First-principles data

| Formula | Space group | Method | Remark | Directional harmonic mean hole mass ⟨1/m$_{h}$*⟩⁻¹ [m0] |
|---|---|---|---|---|
| hafnium zirconium platinum sulfide HfZrPt$_{2}$S$_{8}$ | C2/m | r²SCAN+D3(BJ) | doubtful | 0.903 |
| Al$_{2}$TeSe$_{4}$ | I4/m | LDA+SOC | - | 1.030 |